Calculated properties

crystal & space group & system & functional & result \\
\hline
TiSi3C4 & P3m1 & - & MACE-MPA-0 (machine-learned potential) & lowest optical phonon at the zone centre (negative if imaginary) 61.16 cm⁻¹ \\
MoAlN2 & P4/mmm & - & PET-OMAD-S (machine-learned potential) & formation energy -0.6 eV per atom \\
Ag3Pd3GaSb & R3m & - & PET-OMat-S (machine-learned potential) & lowest optical phonon at the zone centre (negative if imaginary) 32.56 cm⁻¹ \\
InGaPSb & Pmm2 & - & PBEsol & shear modulus (Hill average) 30.06 GPa; Young's modulus (Hill average) 76.80 GPa; Poisson's ratio (Hill average) 0.278; Vickers hardness (empirical estimate) 4.539 GPa; longitudinal speed of sound in a polycrystal 4.326 km/s; transverse speed of sound in a polycrystal 2.401 km/s \\
MgZn2O3 & C2/m & +1.6% uniaxial strain along [100] & PBEsol & longest distance from Mg to its first shell of neighbours 2.118 Å; mean transverse strain -0.449 % \\
K2NbO6Ta & P4/mmm, #123 & - & SevenNet-l3i5 (machine-learned potential) & volume 13 Å³ per atom \\
Al3IrNbRu4Ti & Amm2, #38 & biaxially strained by -1.5% in the (100) plane & r2SCAN & volume 14 Å³ per atom \\
Ge2MgO7Sn & C2, #5 & - & PBEsol & mean electron effective mass 0.29 electron masses \\